Simulation summary

Within PET-OMat-S (machine-learned potential), a neutral N vacancy in willemite-II Si3N4 (I-43d) (28-atom cell, Si-rich) is found to have a formation energy E$_{f}$ of 2.67 eV.

The (100) surface of ε-Ag3Sn (Pmmn) (9.8 Å film) was studied in r2SCAN+rVV10, where its work function Φ equals 4.57 eV.

Within DFT-PBEsol, the (010) surface of ZrTiSi2 (P21/m) (7.4 Å film) is found to have a specific surface energy of 2.07 J m⁻².

A sheet of 3R-MoSSe (number of layers: 3) was studied in PET-OMat-S+D3(BJ) (machine-learned potential), where its energy of cleavage equals 0.56 J m⁻².

A sheet of W2SSe3 (C2/m) (2 layers) was studied in r2SCAN+D3(BJ), where its calculated min. direct gap equals 1.649 eV.

SrPbGe$_{2}$O$_{6}$ (P4/mmm, No. 123) was studied in DFT-PBEsol, where its a-axis length equals 5.407 Å and its cell parameter along the c axis equals 3.828 Å.

Within DFT-PBEsol, the Mg$_{2}$MnB$_{6}$ (001) surface (C2/m, No. 12) (film 6.1 angstroms in thickness) is found to have a mean nearest-neighbour (NN) spacing of 1.873 Å, a slab thickness between the outermost nuclei of 4.331 Å and a separation of the closest pair of atoms of 1.630 Å.

A neutral vacancy on the sodium sublattice (site 1 of 2) in Na2H6SeSO10 (P1, triclinic) (40 atoms per supercell) was studied in DFT-PBEsol, where its avg. 1NN radial relaxation around the defect (+ outward, − inward) equals 0.096 Å and its maximum displacement of a host atom from its unrelaxed position equals 0.290 Å.